DFT results

| crystal | symmetry | system | functional | remark | result | experiment |
|---|---|---|---|---|---|---|
| B1 HfN(001) | - | 9.0 Å film | DFT-PBEsol | - | surface energy 1.77 J/m^2 | - |
| Pt₂GeSi(100) | Pmn2₁ | 7.2 Å film | DFT (LDA) | - | work function φ 5.06 eV | - |
| FeB-type YNi(010) | - | 6.1 Å film | DFT-PBE | doubtful: it includes the strain energy of another functional's geometry | surface energy 1.27 J/m^2 | - |
| PtPdGeSi(010) | P2₁/m | 7.2 Å film | DFT-PBE | - | surface energy 1.21 J/m^2 | - |
| ScAl₂N₃ | Immm | neutral aluminum monovacancy (V_Al), 30-atom cell, from the pure elements | LAK | doubtful: it includes the strain energy of another functional's geometry | formation energy 7.59 eV | - |
| HfVSe₄ | P2/m | 2D sheet, 1 layer | PBE+D3(BJ) | - | mean nearest-neighbour distance 2.559 Å; vertical height h between the lowest and highest atoms 3.252 Å; lattice parameter a 3.536 Å; unit cell dimension b 6.146 Å | - |
| ZrVC₂ | P4/mmm | boron substitutional on carbon (B_C) (next to 4 V and 2 Zr), 1 in 16 | DFT (LDA) | - | lattice parameter a 3.128 Å; c-axis length 4.360 Å; mean distance between the dopant and its 6 nearest neighbours 2.244 Å; atomic volume change ΔΩ/Ω0 0.534 % | - |
| epsilon-Ti₂N | P4₂/mnm | neutral oxygen interstitial defect (Oᵢ), 24-atom cell, N-rich | DFT-PBE | - | formation energy -3.94 eV | - |
| MgSiAs₂ | - | thin film exposing the (112̄0) face, about 10 Å thick (on the ordered crystal's own axes), with Sb for the outermost As | hybrid DFT (HSE06) | - | theoretical E_gap 0.82 eV | - |
| orthorhombic CoP(001) | - | 10.9 Å film | DFT-PBEsol | - | surface energy 1.79 J/m^2 | - |
| Cd₂SeTe(112̄0) | P3m1 | 11.0 Å film | r2SCAN+D3(BJ) | - | theoretical minimum direct band gap 1.787 eV | - |
| SrCaO₂(112̄0) | P6̄m2 | 5.1 Å film | HSE06+D3(BJ) | - | VBM depth below vacuum 3.21 eV | - |
| Cu2O | Pn-3m | - | hybrid DFT (HSE06) | - | theoretical E_gap 1.93 eV | band gap = 2.0 eV (cuprite) |
| Y₇TiN₈ | Fmm2 | close pair | DFT-PBEsol | - | theoretical electronic gap between occupied and empty levels 0.000 eV | - |
| rock-salt ZnO(110) | Fm3̄m | 9.2 Å film | DFT-PBE | - | surface energy 1.36 J/m^2 | - |
| In₂GaN₃(100) | Cmc2₁ | 10.4 Å film | DFT-PBE | - | surface energy 1.37 J/m^2 | - |
| SrCaSi | Pnma | neutral strontium monovacancy (V_Sr), 24-atom cell, from the pure elements | DFT-PBE | doubtful: it includes the strain energy of another functional's geometry | formation energy 2.95 eV | - |
| Hf₃ZrNb₄N₈ | P6̄m2 | oxygen substitutional on nitrogen (O_N) (next to 3 Hf and 3 Nb), 1 in 16 | WC | - | DOS near EF (about ±0.4 eV) 0.354 states/eV per atom | - |
| NaInTe2 | I4/mcm | (101) surface, 8.1 Å film | PBE0@PBE | - | VBM depth below vacuum 5.76 eV | - |
| MoRu(112̄0) | P6̄m2 | 5.5 Å film | DFT-PBE | - | mean nearest-neighbour distance 2.590 Å; film thickness (nucleus to nucleus) 3.796 Å; minimum atomic pair distance r_min 2.582 Å | - |
| TaSiC2 | P3m1 | - | DFT-PBE | - | DOS near EF (about ±0.4 eV) 0.293 states/eV per atom | - |
| WGeSi(100) | I4mm | 6.5 Å film | SevenNet-0 (machine-learned potential) | - | surface energy 1.41 J/m^2 | - |
| BeCo | Pm-3m | (110) surface, 5.5 Å film | DFT-PBE | - | DOS near EF (about ±0.2 eV) 1.102 states/eV per atom; spin polarization P close to the Fermi level -57.98 %; highest spin moment of any atom 0.899 Bohr magnetons | - |
| kawazulite (Bi₂Te₂Se) | - | 2D sheet, 2 layers | HSEsol | - | electron affinity χ 4.69 eV | - |